Compound & Symmetry & System & Functional & Remark & Result \\
\hline
gaseous NbCl4(NHMe) & - & name: tetrachloro(methylamido)niobium & binary-encounter-Bethe (BEB) theory on Hartree-Fock orbitals with an ωB97M-V threshold & not checked against measurements; Hartree-Fock's electronic state may differ from DFT's & electron-impact total ionization cross section (TICS) at 12 eV 0.237 Å²; electron-impact total ionization cross section (TICS) at 15 eV 2.00 Å²; electron-impact total ionization cross section (TICS) at 20 eV 6.88 Å²; electron-impact total ionization cross section (TICS) at 30 eV 13.6 Å²; electron-impact total ionization cross section (TICS) at 50 eV 19.2 Å²; electron-impact total ionization cross section (TICS) at 70 eV 20.4 Å² \\
dangling bond of O3≡Ge• type near the Ge(001)/GeO$_{2}$ interface & - & 3.7 Å into the amorphous GeO2 from interface 2, total charge 0, reaction: Ge-H + H′2 → Ge-H′ + HH′ & DFT-r2SCAN & one path at one site in one model; the products have a lower arrangement; only H's modes are counted; not checked against measurements & ZPE correction to the forward barrier (H) 0.027 eV; ΔE$_{ZPE}$‡ (forward, D) 0.019 eV; zero-point energy correction to the reverse barrier for hydrogen -0.034 eV; zero-point contribution to the barrier of the back reaction with deuterium -0.024 eV; zero-point energy correction to the reaction energy, with hydrogen 0.061 eV; ΔE$_{ZPE}$ (reaction, D) 0.043 eV \\
Ta2C & P-3m1 & H migration by the interstitial mechanism & DFT-r2SCAN & not checked against measurements & migration energy for three-dimensional diffusion excluding zero-point energy 2.86 eV; 3D migration energy barrier E$_{m}$ with zero-point correction 2.87 eV \\
low-density a-InGaZnO$_{4}$ model with ρ = 4.75 g·cm⁻³ & - & O atom (bonded to 2 In and 2 Zn at 2.01 to 2.18 Å), quenched sample no. 8, free of defects & HSE06 on r²SCAN geometries & such values missed their lab check; a learned potential made the glass & ¹⁷O C_Q 2.47 MHz \\
Nd-doped antipolar orthorhombic Pbca HfO$_{2}$ with 18.8% Nd on the cation sites and 4.69% charge-compensating O vacancies on the O sites & - & fully relaxed, single Hf$_{26}$Nd$_{6}$O$_{61}$ SQS & DFT-PBEsol & not checked against measurements; the antipolar phase is strongly distorted & short lattice constant of the pseudocubic cell 5.118 Å; second-longest pseudocubic lattice parameter 5.156 Å; largest of the three pseudocubic cell lengths 5.238 Å \\
bare (111)-oriented iridium surface & - & Ru atom (in C5H5Ru; bonded to 5 C, and to 3 Ir of the surface) of the adsorbed product of the step RuCp2 → Ru(C5H5)* + C5H5*, θ = 0.98 nm⁻² & r²SCAN on r²SCAN+rVV10 geometries & the product may have lower forms & initial-state Bader charge of Ru (no core hole) 0.43 e; net Bader charge of the core-ionized ruthenium atom, core-hole charge included 0.10 e; increase in the adsorbate's Bader electron population with the core hole (an overestimate of the charge transfer) 1.18 \\
normal-density amorphous SiO$_{2}$ generated by bond switching & - & one CO2 molecule, energetically preferred site in one glass model, centered 2.68 Å from the nearest atom of the unperturbed network, closest approach C–O at 2.73 Å & r²SCAN+rVV10 & not checked against measurements; the glass is a bond-switching model & insertion energy (from the gas phase, negative when bound) -0.57 eV; ZPE correction to the solution energy 0.03 eV \\
gas-phase reaction SiCl(CH3)3 → Si(CH2)(CH3)2 + HCl & - & - & ωB97M(2)//PBE0-D3(BJ) & not checked against measurements & Δ$_{r}$H(298 K) 325.9 kJ/mol \\